Simulation summary

r²SCAN gives the Ti-Ru-Cu compound Ti3Ru2Cu in P-3m1, No. 164 a density of states within about 0.2 eV of the Fermi level of 0.541 states/eV per atom.

LDA gives the Y-Zr-Au-Zn compound YZr2Au4Zn in R-3m, No. 166 (cell parameters taken from YZr2Rh4Zn) a density of states within about 0.2 eV of the Fermi level of 0.625 states/eV per atom.

PBEsol gives HfFePd6 in P4/mmm a density of states within about 0.2 eV of the Fermi level of 0.522 states/eV per atom, a spin polarisation near the Fermi level of -20.30 %, a largest spin moment on one atom of 3.353 μB, a magnetocrystalline anisotropy (positive for an easy axis) of 0.021 meV/atom, a magnetocrystalline anisotropy per volume (positive for an easy axis) of 0.233 MJ/m³ and an orbital moment of the most magnetic element of 0.081 μB.

r²SCAN predicts that the Pd-Sn compound Pd7Sn3 in C2/m, No. 12 (+3% biaxial strain parallel to (001)) has a density of states within about 0.2 eV of the Fermi level of 0.399 states/eV per atom, an energy relative to the unstrained cell of 14.01 meV/atom and a mean in-plane stress, positive in tension of 3.849 GPa.

SCAN predicts that MoWSb3 in Cm (at 2 GPa) has a density of states within about 0.2 eV of the Fermi level of 0.393 states/eV per atom.

HSE06 gives β-Nb2C in P-31m, No. 162 ([11-20]–[1-100] shear strain: +3.38%) a density of states within about 0.2 eV of the Fermi level of 0.292 states/eV per atom.

HSE06 predicts that calcium zinc bismuth antimonide (CaZnBiSb) in I4/mmm, No. 139 (-1% biaxial strain parallel to (100)) has a density of states within about 0.2 eV of the Fermi level of 0.120 states/eV per atom, an energy relative to the unstrained cell of 1.241 meV/atom and a mean in-plane stress, positive in tension of -0.702 GPa.

PBEsol predicts that Zr4O2SbS in P-6m2, No. 187 ([0001]–[1-100] shear strain: +2.25%) has a density of states within about 0.2 eV of the Fermi level of 0.485 states/eV per atom, an energy relative to the unstrained cell of 2.135 meV/atom and a shear stress of 1.947 GPa.